Computed values

Crystal; Symmetry; Method; Mean distance from Hg to its 4 nearest neighbours [Å]; Mean distance from Zn to its 4 nearest neighbours [Å]
Zn3HgS2Se2; C2; DFT (r2SCAN); 2.602; 2.401